Calculated properties

LAK on r2SCAN geometries run on amorphous In-Ga-Zn oxide (In:Ga:Zn = 2:3:1), In atom (bonded to 5 O at 2.07 to 2.17 Å) (the lower in coupling of 2 such), defect-free, quenched sample 5 (remark: such values missed their lab check, which had only other elements; a learned potential made the glass; the sign means little, as η is near 1) finished: indium-115 quadrupolar coupling C_Q = -145 MHz